KBiNi2O4 [P4/mmm] was studied in r2SCAN+rVV10, where its magnetization M equals 0.00 μB/atom. Within DFT-PBE, ZrCuSn intermetallic [F-43m] is found to have a magnetization M of 0.00 μB/atom. Within DFT-PBE, V3Ga2 intermetallic [P4/mbm] is found to have a magnetization M of 0.00 μB/atom. Within DFT-r2SCAN, La5Tl3 [I4/mcm] is found to have a magnetization M of 0.14 μB/atom. Within r2SCAN+U, Mn3(BO3)2 (manganese orthoborate) [C2/m] is found to have a magnetization M of 0.00 μB/atom. Within DFT-PBE, terbium manganese silicide (TbMnSi2) [Cmcm] (remark: 4f moments left out) is found to have a magnetization M of 0.48 μB/atom. lithium calcium copper nitride (Li4Ca2CuN3) [Cmmm] was studied in DFT-HSE06, where its magnetization M equals 0.00 μB/atom. Within DFT-r2SCAN, cubic perovskite potassium chromium trifluoride is found to have a magnetization M of 0.80 μB/atom. Within DFT-PBE, K2SiH6 (potassium hexahydridosilicate) [Fm-3m] is found to have a magnetization M of 0.00 μB/atom. Within DFT-r2SCAN, gadolinium osmium oxide (Gd2OsO7) [Cmcm] is found to have a magnetization M of 0.00 μB/atom. beta-cadmium oxalate was studied in DFT-HSE06, where its magnetization M equals 0.00 μB/atom. LaPtIn4 intermetallic [Pmma] was studied in DFT-r2SCAN, where its magnetization M equals 0.00 μB/atom. cadmium manganese telluride (CdMn3Te4) [I-42m] was studied in DFT-r2SCAN, where its magnetization M equals 0.00 μB/atom. Lu2TlSCl5 [P-1] was studied in DFT-PBE, where its magnetization M equals 0.00 μB/atom. Within DFT-PBE, LiMnO2 (lithium manganese(III) oxide) [R-3m] is found to have a magnetization M of 0.00 μB/atom. potassium magnesium antimonide (K4MgSb2) [R-3m] was studied in DFT-PBE, where its magnetization M equals 0.00 μB/atom.